{"compound": "TaRhRu2", "space_group": "I-4m2", "system": "on the lattice of TaRhCu2", "method": "DFT (PBEsol)", "remark": "doubtful", "electron-phonon coupling parameter": 0.476}
{"compound": "tetragonal GeO4Zr", "space_group": "I41md, tetragonal", "method": "MACE-MPA-0 (machine-learned potential)", "GH [GPa]": 82.54, "Hill-averaged Young's modulus [GPa]": 214.6, "c11 [GPa]": 331.7, "c12 [GPa]": 32.89, "c13 [GPa]": 132.8, "c33 [GPa]": 392.5}